Computed values

Rh10SnPb (C2/m), -2% uniaxial strain along [100] by DFT (r2SCAN) -> longest distance from Rh to its first shell of neighbours 2.857 Å, mean transverse strain 0.754 %
HRhS2 (Pmn21), +1% biaxial strain in the (010) plane by HSE06+D3 -> longest distance from Rh to its first shell of neighbours 2.391 Å, strain normal to the (010) plane -1.128 %
ScZnRhO4 (Imma), -0.75% biaxial strain in the (100) plane by DFT (r2SCAN) -> longest distance from Rh to its first shell of neighbours 2.068 Å, strain normal to the (100) plane 0.696 %
RhBr3 (C2/m), at 1 GPa by HSE06+D3 -> longest distance from Rh to its first shell of neighbours 2.470 Å, change in volume -5.254 %